Computed values

| Formula | Space group | System | Functional | Remark | Net spin on all the H atoms [electrons] | Net spin on all the Hf atoms [electrons] | Net spin on all the O atoms [electrons] | Net spin on all the Y atoms [electrons] |
|---|---|---|---|---|---|---|---|---|
| monoclinic HfO2 | P21/c | Y on Hf's site next to interstitial H, charge -1, spin 1/2, about C1 symmetry | PBEsol on HSE06 geometries | this charge is never the stable one | 0.01 | 0.62 | 0.36 | 0.00 |